DFT results

Task: estimate the r2SCAN+rVV10 result for monoclinic In(TeO₃)F in P2₁/c.
Answer: rms displacement of In along the a axis at 298 K 0.099 angstrom, u_rms(In) along b at 298 K 0.080 angstrom, root-mean-square displacement of indium along the c axis at 298 K 0.083 angstrom, rms displacement of Te along the a axis at 298 K 0.091 angstrom, u_rms(Te) along b at 298 K 0.083 angstrom and root-mean-square displacement of tellurium along the c axis at 298 K 0.086 angstrom

Q: What does r2SCAN+rVV10 give for rhombohedral Ba₃AgUS₆ in R3̄c?
A: The root-mean-square displacement of silver along the c axis at 298 K is 0.131 angstrom, the Ag RMS displacement ⊥ c at 298 K is 0.468 angstrom, the root-mean-square displacement of barium along the c axis at 298 K is 0.121 angstrom, the Ba RMS displacement ⊥ c at 298 K is 0.109 angstrom, the root-mean-square displacement of uranium along the c axis at 298 K is 0.085 angstrom and the U RMS displacement ⊥ c at 298 K is 0.088 angstrom.

Q: What does r²SCAN give for triclinic LiCdBO₃ in P1̄?
A: The rms displacement of B along the a axis at 298 K is 0.079 angstrom, the u_rms(B) along b at 298 K is 0.079 angstrom, the root-mean-square displacement of boron along the c axis at 298 K is 0.087 angstrom, the rms displacement of O along the a axis at 298 K is 0.090 angstrom, the u_rms(O) along b at 298 K is 0.088 angstrom and the root-mean-square displacement of oxygen along the c axis at 298 K is 0.104 angstrom.

Task: estimate the r²SCAN result for orthorhombic CuRhSnSe₄ in Imma.
Answer: rms displacement of Sn along the a axis at 298 K 0.086 angstrom, u_rms(Sn) along b at 298 K 0.097 angstrom, root-mean-square displacement of tin along the c axis at 298 K 0.085 angstrom, rms displacement of Se along the a axis at 298 K 0.084 angstrom, u_rms(Se) along b at 298 K 0.080 angstrom and root-mean-square displacement of selenium along the c axis at 298 K 0.080 angstrom

Task: estimate the r²SCAN result for olivine-type NaEuGeO₄.
Answer: rms displacement of Ge along the a axis at 298 K 0.073 angstrom, u_rms(Ge) along b at 298 K 0.078 angstrom, root-mean-square displacement of germanium along the c axis at 298 K 0.071 angstrom, rms displacement of O along the a axis at 298 K 0.094 angstrom, u_rms(O) along b at 298 K 0.099 angstrom and root-mean-square displacement of oxygen along the c axis at 298 K 0.091 angstrom

Task: estimate the r2SCAN+U result for MgFeSiO₄ olivine.
Answer: rms displacement of Si along the a axis at 298 K 0.067 angstrom, u_rms(Si) along b at 298 K 0.065 angstrom, root-mean-square displacement of silicon along the c axis at 298 K 0.055 angstrom, rms displacement of O along the a axis at 298 K 0.081 angstrom, u_rms(O) along b at 298 K 0.077 angstrom and root-mean-square displacement of oxygen along the c axis at 298 K 0.071 angstrom

Task: estimate the r2SCAN+rVV10 result for orthorhombic SrHgGeSe₄ in Ama2.
Answer: rms displacement of Ge along the a axis at 298 K 0.117 angstrom, u_rms(Ge) along b at 298 K 0.106 angstrom, root-mean-square displacement of germanium along the c axis at 298 K 0.098 angstrom, rms displacement of Se along the a axis at 298 K 0.120 angstrom, u_rms(Se) along b at 298 K 0.120 angstrom and root-mean-square displacement of selenium along the c axis at 298 K 0.121 angstrom

Q: What does r2SCAN+U give for monoclinic HfVO₄ in C2/m?
A: The rms displacement of Hf along the a axis at 298 K is 0.061 angstrom, the u_rms(Hf) along b at 298 K is 0.062 angstrom, the root-mean-square displacement of hafnium along the c axis at 298 K is 0.064 angstrom, the rms displacement of V along the a axis at 298 K is 0.064 angstrom, the u_rms(V) along b at 298 K is 0.069 angstrom and the root-mean-square displacement of vanadium along the c axis at 298 K is 0.062 angstrom.

Q: What does r2SCAN+U give for CoTiF6 in R-3?
A: The root-mean-square displacement of cobalt along the c axis at 298 K is 0.090 angstrom, the Co RMS displacement ⊥ c at 298 K is 0.090 angstrom, the root-mean-square displacement of titanium along the c axis at 298 K is 0.081 angstrom, the Ti RMS displacement ⊥ c at 298 K is 0.087 angstrom, the root-mean-square displacement of fluorine along the c axis at 298 K is 0.124 angstrom and the F RMS displacement ⊥ c at 298 K is 0.122 angstrom.

Task: estimate the r²SCAN result for tetragonal BaCdPF in P4/nmm.
Answer: root-mean-square displacement of barium along the c axis at 298 K 0.102 angstrom, Ba RMS displacement ⊥ c at 298 K 0.098 angstrom, root-mean-square displacement of cadmium along the c axis at 298 K 0.118 angstrom, Cd RMS displacement ⊥ c at 298 K 0.100 angstrom, root-mean-square displacement of phosphorus along the c axis at 298 K 0.102 angstrom and P RMS displacement ⊥ c at 298 K 0.096 angstrom

Q: What does r²SCAN give for monoclinic Ba₂BiCmO₆ in P2₁/c?
A: The rms displacement of Ba along the a axis at 298 K is 0.091 angstrom, the u_rms(Ba) along b at 298 K is 0.104 angstrom, the root-mean-square displacement of barium along the c axis at 298 K is 0.093 angstrom, the rms displacement of Bi along the a axis at 298 K is 0.058 angstrom, the u_rms(Bi) along b at 298 K is 0.059 angstrom and the root-mean-square displacement of bismuth along the c axis at 298 K is 0.058 angstrom.

Q: What does r2SCAN+U give for trigonal BiCoRuO₆ in P312?
A: The root-mean-square displacement of oxygen along the c axis at 298 K is 0.089 angstrom and the O RMS displacement ⊥ c at 298 K is 0.078 angstrom.

Task: estimate the r²SCAN result for monoclinic Ba₂Ho(BO₃)₂Cl in P2₁/m.
Answer: rms displacement of Cl along the a axis at 298 K 0.109 angstrom, u_rms(Cl) along b at 298 K 0.146 angstrom and root-mean-square displacement of chlorine along the c axis at 298 K 0.166 angstrom

Q: What does r²SCAN give for rhombohedral Y₂(CN₂)₃ in R3̄c?
A: The root-mean-square displacement of yttrium along the c axis at 298 K is 0.077 angstrom, the Y RMS displacement ⊥ c at 298 K is 0.098 angstrom, the root-mean-square displacement of carbon along the c axis at 298 K is 0.084 angstrom, the C RMS displacement ⊥ c at 298 K is 0.115 angstrom, the root-mean-square displacement of nitrogen along the c axis at 298 K is 0.090 angstrom and the N RMS displacement ⊥ c at 298 K is 0.135 angstrom.

Q: What does r2SCAN+rVV10 give for BaS3 in P21212?
A: The rms displacement of Ba along the a axis at 298 K is 0.101 angstrom, the u_rms(Ba) along b at 298 K is 0.126 angstrom, the root-mean-square displacement of barium along the c axis at 298 K is 0.125 angstrom, the rms displacement of S along the a axis at 298 K is 0.148 angstrom, the u_rms(S) along b at 298 K is 0.117 angstrom and the root-mean-square displacement of sulfur along the c axis at 298 K is 0.116 angstrom.

Task: estimate the r²SCAN result for tetragonal KNaEuTaO₅ in P4/nmm.
Answer: root-mean-square displacement of potassium along the c axis at 298 K 0.212 angstrom, K RMS displacement ⊥ c at 298 K 0.123 angstrom, root-mean-square displacement of sodium along the c axis at 298 K 0.094 angstrom, Na RMS displacement ⊥ c at 298 K 0.092 angstrom, root-mean-square displacement of europium along the c axis at 298 K 0.084 angstrom and Eu RMS displacement ⊥ c at 298 K 0.068 angstrom

Q: What does r2SCAN+rVV10 give for orthorhombic HgZnTe₂ in Pmn2₁?
A: The rms displacement of Te along the a axis at 298 K is 0.143 angstrom, the u_rms(Te) along b at 298 K is 0.144 angstrom and the root-mean-square displacement of tellurium along the c axis at 298 K is 0.142 angstrom.

Q: What does r2SCAN+rVV10 give for monoclinic BaCuCrTe₃ in P2₁/m?
A: The rms displacement of Ba along the a axis at 298 K is 0.123 angstrom, the u_rms(Ba) along b at 298 K is 0.093 angstrom, the root-mean-square displacement of barium along the c axis at 298 K is 0.112 angstrom, the rms displacement of Cu along the a axis at 298 K is 0.143 angstrom, the u_rms(Cu) along b at 298 K is 0.120 angstrom and the root-mean-square displacement of copper along the c axis at 298 K is 0.126 angstrom.

Q: What does r²SCAN give for monoclinic Ca₁₁Fe₂N₁₀ in Cm?
A: The rms displacement of Ca along the a axis at 298 K is 0.092 angstrom, the u_rms(Ca) along b at 298 K is 0.097 angstrom, the root-mean-square displacement of calcium along the c axis at 298 K is 0.093 angstrom, the rms displacement of Fe along the a axis at 298 K is 0.077 angstrom, the u_rms(Fe) along b at 298 K is 0.071 angstrom and the root-mean-square displacement of iron along the c axis at 298 K is 0.079 angstrom.

Task: estimate the r2SCAN+U result for tetragonal CoGaRhO₄ in P4₁22.
Answer: root-mean-square displacement of oxygen along the c axis at 298 K 0.067 angstrom and O RMS displacement ⊥ c at 298 K 0.067 angstrom

Q: What does r2SCAN+U give for orthorhombic Cs₂CoSiO₄ in Cmc2₁?
A: The rms displacement of Si along the a axis at 298 K is 0.087 angstrom, the u_rms(Si) along b at 298 K is 0.121 angstrom, the root-mean-square displacement of silicon along the c axis at 298 K is 0.101 angstrom, the rms displacement of O along the a axis at 298 K is 0.120 angstrom, the u_rms(O) along b at 298 K is 0.146 angstrom and the root-mean-square displacement of oxygen along the c axis at 298 K is 0.126 angstrom.

Q: What does r2SCAN+rVV10 give for monoclinic Mg₂HgTe₃ in Cc?
A: The rms displacement of Te along the a axis at 298 K is 0.139 angstrom, the u_rms(Te) along b at 298 K is 0.138 angstrom and the root-mean-square displacement of tellurium along the c axis at 298 K is 0.145 angstrom.

Q: What does r²SCAN give for Cu4CdZnSn2S8 in P-42m?
A: The root-mean-square displacement of copper along the c axis at 298 K is 0.133 angstrom, the Cu RMS displacement ⊥ c at 298 K is 0.129 angstrom, the root-mean-square displacement of cadmium along the c axis at 298 K is 0.123 angstrom, the Cd RMS displacement ⊥ c at 298 K is 0.119 angstrom, the root-mean-square displacement of zinc along the c axis at 298 K is 0.113 angstrom and the Zn RMS displacement ⊥ c at 298 K is 0.108 angstrom.

Q: What does r²SCAN give for trigonal BaPdTeO₆ in P312?
A: The root-mean-square displacement of oxygen along the c axis at 298 K is 0.098 angstrom and the O RMS displacement ⊥ c at 298 K is 0.090 angstrom.

Task: estimate the r²SCAN result for orthorhombic YCoSi₂ in Cmcm.
Answer: rms displacement of Y along the a axis at 298 K 0.071 angstrom, u_rms(Y) along b at 298 K 0.073 angstrom, root-mean-square displacement of yttrium along the c axis at 298 K 0.072 angstrom, rms displacement of Co along the a axis at 298 K 0.080 angstrom, u_rms(Co) along b at 298 K 0.075 angstrom and root-mean-square displacement of cobalt along the c axis at 298 K 0.076 angstrom

Task: estimate the r2SCAN+rVV10 result for orthorhombic BaSr₄S₅ in Immm.
Answer: rms displacement of Ba along the a axis at 298 K 0.093 angstrom, u_rms(Ba) along b at 298 K 0.085 angstrom, root-mean-square displacement of barium along the c axis at 298 K 0.093 angstrom, rms displacement of Sr along the a axis at 298 K 0.091 angstrom, u_rms(Sr) along b at 298 K 0.095 angstrom and root-mean-square displacement of strontium along the c axis at 298 K 0.091 angstrom

Q: What does r²SCAN give for tetragonal Ba₂AgPtO₆ in I4/m?
A: The root-mean-square displacement of silver along the c axis at 298 K is 0.090 angstrom, the Ag RMS displacement ⊥ c at 298 K is 0.079 angstrom, the root-mean-square displacement of barium along the c axis at 298 K is 0.102 angstrom, the Ba RMS displacement ⊥ c at 298 K is 0.097 angstrom, the root-mean-square displacement of platinum along the c axis at 298 K is 0.067 angstrom and the Pt RMS displacement ⊥ c at 298 K is 0.071 angstrom.

Task: estimate the r²SCAN result for low-temperature libethenite (Cu₂(PO₄)(OH)).
Answer: rms displacement of Cu along the a axis at 298 K 0.099 angstrom, u_rms(Cu) along b at 298 K 0.116 angstrom, root-mean-square displacement of copper along the c axis at 298 K 0.093 angstrom, rms displacement of H along the a axis at 298 K 0.192 angstrom, u_rms(H) along b at 298 K 0.128 angstrom and root-mean-square displacement of hydrogen along the c axis at 298 K 0.186 angstrom

Q: What does r²SCAN give for delta′-Ti₂N in I4₁/amd?
A: The root-mean-square displacement of titanium along the c axis at 298 K is 0.057 angstrom, the Ti RMS displacement ⊥ c at 298 K is 0.069 angstrom, the root-mean-square displacement of nitrogen along the c axis at 298 K is 0.061 angstrom and the N RMS displacement ⊥ c at 298 K is 0.061 angstrom.

Q: What does r2SCAN+rVV10 give for monoclinic Ba₂P₂S₆ in P2₁/c?
A: The rms displacement of Ba along the a axis at 298 K is 0.119 angstrom, the u_rms(Ba) along b at 298 K is 0.133 angstrom, the root-mean-square displacement of barium along the c axis at 298 K is 0.113 angstrom, the rms displacement of P along the a axis at 298 K is 0.103 angstrom, the u_rms(P) along b at 298 K is 0.110 angstrom and the root-mean-square displacement of phosphorus along the c axis at 298 K is 0.098 angstrom.

Task: estimate the r2SCAN+rVV10 result for triclinic MgAl₂Te₂Se₂ in P1.
Answer: rms displacement of Te along the a axis at 298 K 0.116 angstrom, u_rms(Te) along b at 298 K 0.111 angstrom, root-mean-square displacement of tellurium along the c axis at 298 K 0.118 angstrom, rms displacement of Se along the a axis at 298 K 0.112 angstrom, u_rms(Se) along b at 298 K 0.115 angstrom and root-mean-square displacement of selenium along the c axis at 298 K 0.107 angstrom

Task: estimate the r²SCAN result for triclinic CuSO₄·H₂O in P1̄.
Answer: rms displacement of Cu along the a axis at 298 K 0.092 angstrom, u_rms(Cu) along b at 298 K 0.103 angstrom, root-mean-square displacement of copper along the c axis at 298 K 0.102 angstrom, rms displacement of H along the a axis at 298 K 0.151 angstrom, u_rms(H) along b at 298 K 0.184 angstrom and root-mean-square displacement of hydrogen along the c axis at 298 K 0.154 angstrom